## MoW2Ru3Ni6 (space group C2/m)
RPA@r2SCAN results
energy of mixing ΔE_mix (reference states: WRuNi2 and MoRuNi2, both in space group P4/mmm): -15.70 meV/atom